formula & symmetry & case & theory & remark & result \\
\hline
gas-phase reaction SiH3CH2CHCH2 → CH2CHCH2 + SiH3 & - & - & PBE0-D3(BJ) & - & heat of reaction, ΔH, at 298 K 284.0 kJ/mol; reaction entropy change, ΔS_r, at 298 K and 1 bar 151 J/(mol K) \\
amorphous mixed oxide of indium, gallium and zinc in the atomic proportions 1:2:1 & - & Zn atom (bonded to 4 O; 3.26 Å from the defect) at an O vacancy holding one H (charge +1; as H on metal; the missing O was bonded to 2 In and 1 Ga; nearest metals In at 2.0 Å, In at 2.1 Å, Ga at 3.0 Å, In at 3.3 Å and Zn at 3.3 Å) & LAK on r2SCAN geometries & such values missed their lab check; a learned potential made the glass & ⁶⁷Zn NMR quadrupolar coupling parameter C_Q -16.3 MHz \\
Nb & - & (001)-oriented single crystal, current direction [100], completely diffuse boundary scattering at the surfaces & r2SCAN + a Boltzmann size-effect model & not checked against measurements; the phonons aren't converged & resistivity of a 5 nm wide square wire at 295 K 28.6 uOhm cm; resistivity of a 10 nm wide square wire at 295 K 23.9 uOhm cm; resistivity of a 20 nm wide square wire at 295 K 21.6 uOhm cm \\
a Si dangling bond (backed by three Si) near the interface of SiO2 on Si0.75Ge0.25(001) strained to Si & - & 0.8 Å into the Si0.75Ge0.25 from interface 2, total charge 0, reaction: Si• + H2 → Si-H + H & HISS + transition-state theory with a kT/h prefactor & one path at one site in one model; the released atom ends up bonded, not free; an end point may not be fully relaxed; the same calculation in HSE06 missed its lab check & log10 of the ZPE-corrected forward rate constant in s⁻¹ at 125 °C -0.6; log10 of the ZPE-corrected forward rate constant in s⁻¹ at 400 °C 5.2 \\
amorphous In-Ga mixed oxide with a molar In-to-Ga ratio of 1:5 & - & Ga atom (with a share of the trapped electrons; neighbours O at 1.88, 1.91 and 2.11 Å; nearest metal Ga at 2.44 Å; 1.47 Å from the defect) at an O vacancy (charge 0; the missing O was bonded to 3 Ga; nearest metals Ga at 1.5 Å, Ga at 1.8 Å, Ga at 2.1 Å, Ga at 3.2 Å and Ga at 3.5 Å) & r²SCAN & not checked against measurements; a learned potential made the glass; with the core hole its sign may differ & ΔE_B(Ga 1s, initial state) with respect to the pristine-film Ga average 0.12 eV; defect-induced initial-state shift in the Ga 1s binding energy of the same atom -0.13 eV \\
the reaction Si3H8* + Cl* → SiH3SiH2SiH2* + HCl* on Si-terminated MnP-type RhSi(011) (axes b < a < c) & - & - & r2SCAN+rVV10//rev-vdW-DF2 & the same calculation in rev-vdW-DF2 missed its lab check; only an estimate, as no saddle converged & activation energy E_a (reference: reactants adsorbed separately) 1.37 eV \\
Si0.5Ge0.5(100)-(2×1), with one H on each dimer atom & - & etch step H(g) → H (on the site's own Si), with the surface's Ge-Si parted (the first reaction of H• near the Si-Ge dimer bond of (*Ge)(*GeH)(*Si)SiH), at a site where one Si atom starts bonded to H at 1.49, Si at 2.36, Ge at 2.40, Ge at 2.45 Å, 1.22 nm² cell & r2SCAN+rVV10 & this method missed its lab check on barriers; another bond may react more easily; no saddle was found; one random arrangement of the alloy; semilocal DFT tends to lower or remove radicals' barriers & barrier height measured from the initial state of the reaction path 0.00 eV \\
amorphous mixed oxide of indium, gallium and zinc in the atomic proportions 1:3:6 & - & Ga atom (bonded to 4 O; 3.23 Å from the defect) at an O vacancy (charge 0; the missing O was bonded to 1 Ga and 3 Zn; nearest metals Zn at 2.1 Å, Zn at 2.1 Å, Zn at 2.5 Å, Ga at 2.6 Å and Ga at 3.1 Å) & r²SCAN & such values missed their lab check; a learned potential made the glass & nuclear quadrupole coupling constant C_Q of ⁷¹Ga 14.4 MHz; electric field gradient asymmetry parameter 0.32 \\
3C-SiC & F-43m & H_i center, 3C polytype, charge 0, spin 1/2, about Cs symmetry, nucleus: C with 4 Si at 1.89 Å, 5.11 Å from the atom with the most spin & DD-PBE0 on HSE06 geometries & this charge is never the stable one; the cell is far too small for this state & ¹³C isotropic hyperfine parameter a_iso 20.1 MHz; b(¹³C) (where A∥ = a + 2b) 0.05 MHz; integrated spin magnetization in the atom's Voronoi volume 0.003 electrons \\
protolytic elimination of CH3CHCH2 from Rh(CH2CHCH2)3 + HI to form Rh(CH2CHCH2)2I in the gas phase & - & - & r2SCAN-D4//ωB97X-D3(BJ) & the same calculation in ωB97M-V missed its lab check on transition metals' reaction enthalpies & reaction enthalpy ΔH_r (298 K) -76.0 kJ/mol \\
alpha-quartz SiO2 & P3_221 & O_i-As_Si associate, most favourable atomic arrangement for each defect charge & DD-r2SCAN & not checked against measurements & acceptor ionization energy (-/0) 4.79 eV; d(E_T − E_V)/dp, 0/-1 level 108 meV/GPa; pressure coefficient of the (0/-1) transition level relative to the conduction band, as depth below the CBM 21 meV/GPa \\
gas-phase dissociation HfMe(NMe2) → HfMe + NMe2 & - & - & r2SCAN-D4//ωB97X-D3(BJ) & not checked against measurements; the spin-orbit correction may lower a closed shell slightly too much & bond dissociation energy at 0 K 3.90 eV \\
single Pd adatom on a free-standing pristine 1T-ZrS2 monolayer & - & - & RPBE on r2SCAN+rVV10 geometries & not checked against measurements; may not be converged & out-of-plane migration barrier through the layer from the landing site 2.54 eV \\
Cr-substituted polar orthorhombic HfO2 with Cr on 12.5% of cation sites and 3.12% of the O sites vacant to compensate it & - & zero stress, one Hf28Cr4O62 special quasirandom structure (SQS) & r2SCAN+rVV10 & - & mean Z* of Cr 3.37 e; mean Z* of Hf 5.17 e; mean Z* of O -2.55 e \\
splitting of chemisorbed Mo(CO) into a molybdenum adatom and adsorbed CO on Mo(111) & - & - & r2SCAN+rVV10//rev-vdW-DF2 & the same calculation in rev-vdW-DF2 missed its lab check & transition-state energy relative to the adsorbed reactant 0.20 eV \\
WF6 on Co(0001) with every fcc hollow filled by H & - & molecularly adsorbed at 1.19 per nm² & vdW-DF2 & not checked against measurements & adsorption energy (negative if bound) -0.37 eV \\
gaseous Ta(NtBu)(NH2)⁺ & - & doublet, cation of: amido(tert-butylimido)tantalum & ωB97X-D3(BJ) & - & Hirshfeld charge of the tantalum atom 0.95 e; Hirshfeld charge of the tert-butylimido group 0.01 e; Hirshfeld partial charge on the amido ligand 0.04 e; unpaired spin population on tantalum from Hirshfeld analysis 1.02; Hirshfeld spin population on the NtBu ligand -0.02; net spin population on the amido moiety in the Hirshfeld scheme 0.00 \\
F on O's site in amorphous InGaZnO4 of low density (5.53 g/cm³) & - & at an O site originally bonded to Ga at 1.86 Å, Zn at 1.94 Å, In at 2.32 Å, In at 2.40 Å, Fermi level at the conduction band minimum, against ½F2 and ½O2 & HSE06 & a learned potential made the glass; not checked against measurements; one site in one model & formation energy in charge state +1 -0.74 eV; formation energy in charge state -1 0.29 eV \\
Zn at the Σ9 (221)[1-10] symmetric tilt grain boundary in fcc Cu & - & 1.3 solute atoms per nm² & r²SCAN & this method missed its lab check & segregation energy at the most favorable segregation site, referenced to the lowest-energy bulk Cu site (negative means segregation is favorable) -0.05 eV \\
amorphous Sc2O3 & - & reaction Sc-O + H2O → Sc-OH + H-O of one molecule with one Sc-O bond, at one 2.02 Å bond picked for a low transition state, with the attacked Sc bonded to 6 O, and the leaving O to 3 Sc at angles of 98° and 123° to the bond, with the molecule beside it, before it reacts & r2SCAN+rVV10 & a learned potential made the glass; other bonds change too & Sc···O separation of the attacked centre and the leaving atom 2.08 angstrom; Sc(attacked)–O(molecule) distance 2.17 angstrom; O–H distance (O from the molecule, H the transferred atom) 0.98 angstrom; O···H distance (leaving atom to transferred atom) 1.93 angstrom \\
splitting of surface-bound CH3NH2 into surface-bound CH3NH and one hydrogen adatom on the (001) face of beta-Mo2N terminated by molybdenum and nitrogen & - & - & optB88-vdW//rev-vdW-DF2 & not checked against measurements & surface reaction energy ΔE, each adsorbate in its own cell -0.15 eV \\
gas-phase reaction NiHF → Ni + HF & - & - & ωB97M-V//PBE0-D3(BJ) & not checked against measurements; a ground state's spin is unsure & ΔrH(298 K) 124.4 kJ/mol; ΔG (298 K, 1 bar) 96 kJ/mol; ΔG (500 K, 1 bar) 77 kJ/mol; ΔG (700 K, 1 bar) 57 kJ/mol \\
GaSb & F-43m & 1/2[1-10](111) slip, shuffle set, 2% biaxial compressive strain in the slip plane & r²SCAN & not checked against measurements & unstable SFE with out-of-plane relaxation only 1012 mJ/m²; fractional slip displacement at the energy maximum, relaxed only along the plane normal 0.5; peak restoring shear stress from the GSFE curve, normal-only relaxation 8.37 GPa \\
gaseous Cu(acac)2 & - & name: bis(acetylacetonato)copper & ωB97M-V without VV10//ωB97X-D3(BJ) & - & net dipole moment 0.00 D \\